Simulation summary

Cs₂CaMg₂Te₄ in C2/m by r²SCAN => formation energy -1.40 eV atom⁻¹
CrCo₂B₄ in Immm by HSE => density of states N(E) averaged over approximately E_F ± 0.2 eV 0.237 states/eV per atom